First-principles data

At the anisotropic Eliashberg theory in r2SCAN level, AuPt2Sr2 (Immm) shows a superconducting transition temperature from anisotropic Eliashberg theory with the r2SCAN functional of 0.0 K. At the anisotropic Eliashberg theory in r2SCAN level, GaBe8Co (R-3m) shows a superconducting transition temperature from anisotropic Eliashberg theory with the r2SCAN functional of 1.4 K. According to anisotropic Eliashberg theory in r2SCAN, CsTa6S8 (P-6) has a superconducting transition temperature from anisotropic Eliashberg theory with the r2SCAN functional of 1.1 K. At the anisotropic Eliashberg theory in r2SCAN level, Be2Ni3Si4 (Imm2) shows a superconducting transition temperature from anisotropic Eliashberg theory with the r2SCAN functional of 5.5 K. At the anisotropic Eliashberg theory in r2SCAN level, Pb2HgAuThRa (P3m1) shows a superconducting transition temperature from anisotropic Eliashberg theory with the r2SCAN functional of 0.0 K. At the anisotropic Eliashberg theory in r2SCAN level, TmGaSi (I41md) shows a superconducting transition temperature from anisotropic Eliashberg theory with the r2SCAN functional of 0.0 K. According to anisotropic Eliashberg theory in r2SCAN, LiScTiB6 (P6mm) has a superconducting transition temperature from anisotropic Eliashberg theory with the r2SCAN functional of 15.3 K. At the anisotropic Eliashberg theory in r2SCAN level, Sc3SeS2 (Fddd) shows a superconducting transition temperature from anisotropic Eliashberg theory with the r2SCAN functional of 3.6 K. At the anisotropic Eliashberg theory in r2SCAN level, Nb2TiC3 (P-3m1) shows a superconducting transition temperature from anisotropic Eliashberg theory with the r2SCAN functional of 8.9 K. At the anisotropic Eliashberg theory in r2SCAN level, WTa3Na2K2O12 (R3m) shows a superconducting transition temperature from anisotropic Eliashberg theory with the r2SCAN functional of 0.0 K. At the anisotropic Eliashberg theory in r2SCAN level, NbTa3Ca4N8 (R-3m) shows a superconducting transition temperature from anisotropic Eliashberg theory with the r2SCAN functional of 18.0 K. At the anisotropic Eliashberg theory in r2SCAN level, Hf3Be4C5 (R-3m) shows a superconducting transition temperature from anisotropic Eliashberg theory with the r2SCAN functional of 0.0 K.